CF3C(O)CC(CF3)O_ads on rhodium (211) / rev-vdW-DF2 / shortest O-Rh distance (adsorbate O, surface Rh): 2.08 Å / shortest C-Rh distance (adsorbate C, surface Rh): 2.02 Å / max. O-C bond length (adsorbate): 1.38 Å / longest C-C bond length in the adsorbate: 1.54 Å / max. C-F bond length (adsorbate): 1.36 Å